## ZnHgCd₂Te₄ (Pm, monoclinic), neutral antisite Hg on the Te sublattice (Hg(Te)) (next to 1 Cd, 1 Hg and 2 Zn), 32-atom cell, from the pure elements
DFT (PBEsol) results
formation energy: 2.05 eV

## tetragonal IrV, Ge incorporated on the Ir sublattice (Ge(Ir)), 1 in 16
DFT (PBEsol) results
density of states N(E) averaged over approximately EF ± 0.4 eV: 0.971 states/eV per atom

## Sr₃B₂O₆ (R3̄c, rhombohedral), Si incorporated on the B sublattice (Si(B)), 1 in 8
DFT (PBEsol) results
net spin magnetisation per cell: 1 μB
largest local magnetic moment (spin contribution): 0.090 μB

## CdSb₂ (P3̄m1, trigonal), (0001) slab, 5.5 Å film
DFT-LDA results
work function φ: 4.10 eV

## TiCuGe (I4/mmm, tetragonal), Bi incorporated on the Ge sublattice (Bi(Ge)), 1 in 18
r2SCAN meta-GGA results
energy of substitution: 1.93 eV

## post-perovskite MgGeO₃ (Cmcm, orthorhombic), Mo incorporated on the Mg sublattice (Mo(Mg)), 1 in 6
r2SCAN meta-GGA results
remark: doubtful: the moment doesn't fit the electron count, so bands are partly filled on this k-mesh
net spin magnetisation per cell: 2.375 μB
largest local magnetic moment (spin contribution): 1.501 μB

## NbCo2Te3 (P21/m), sheet, 2 layers
r2SCAN+rVV10 results
cleavage energy: 0.39 J m⁻²

## Te₃As₄ (C2/m, monoclinic), neutral As vacancy (V(As)) (site 3 of 4), 42-atom cell
rev-vdW-DF2 results
density of states N(E) averaged over approximately EF ± 0.4 eV: 0.292 states/eV per atom

## RhTaBaO₆ (P312, trigonal), (112̄0) slab, 5.3 Å film
r2SCAN meta-GGA results
largest local magnetic moment (spin contribution): 0.000 μB

## Mo₃Nb₂S₇Se₃ (Cm, monoclinic), two-dimensional (2D) nanosheet, 2 layers
rVV10 results
density of states N(E) averaged over approximately EF ± 0.2 eV: 0.305 states/eV per atom

## ZnCo₂Y₆ (Immm, orthorhombic)
HSE06 hybrid DFT results
density of states N(E) averaged over approximately EF ± 0.4 eV: 0.755 states/eV per atom

## Pt₃RhNb, (001)-oriented slab, about 8 Å thick ({110} on the underlying tetragonal axes), with V for the outermost Nb
DFT (PBEsol) results
mean nearest-neighbour distance: 2.582 angstrom
thickness between the outermost atoms: 5.711 angstrom
first-neighbor distance from a substitutional site to the film's host atoms: 2.510 angstrom

## AuRbS₂O₈ (P1̄, triclinic), neutral O vacancy (V(O)) (site 2 of 4), 36-atom cell, from the pure elements
r2SCAN meta-GGA results
formation energy: 1.60 eV

## Ni₃Pd₄Co (P3m1, trigonal), (112̄0) slab, 6.6 Å film
HISS results
remark: doubtful: it includes the strain energy of another functional's geometry
surface energy: 1.20 J m⁻²

## NiLaGe₂ (Pnma, orthorhombic), (001) slab, 5.2 Å film
DFT-LDA results
work function φ: 3.72 eV

## Al₆Ag₃TaTi₂ (I4mm, tetragonal)
r2SCAN meta-GGA results
unit-cell edge length a: 3.888 angstrom
unit-cell edge length c: 25.74 angstrom